crystal  space group  case  functional  remark  result
Ni2Al3  P-3m1  Cr impurity, rich limits set by the pure elements or spontaneous vacancies, ignoring other compounds  PBEsol on r2SCAN geometries  the same calculation in r2SCAN missed its lab check; this route is in doubt  activation energy for Ni-vacancy-mediated diffusion at equilibrium under Ni-rich conditions, referenced to the most stable site 5.57 eV; activation energy for Al-vacancy-mediated diffusion at equilibrium under Ni-rich conditions, referenced to the most stable site 2.67 eV; activation energy for Ni-vacancy-mediated diffusion at equilibrium under Al-rich conditions, referenced to the most stable site 2.50 eV; activation energy for Al-vacancy-mediated diffusion at equilibrium under Al-rich conditions, referenced to the most stable site 4.78 eV
NiSi2  Fm-3m  W impurity, rich limits set by the pure elements or spontaneous vacancies, ignoring other compounds  DFT-r2SCAN  this method missed its lab check  activation energy for Ni-vacancy-mediated diffusion at equilibrium under Ni-rich conditions, referenced to the most stable site 5.54 eV; activation energy for Ni-vacancy-mediated diffusion at equilibrium under Si-rich conditions, referenced to the most stable site 4.96 eV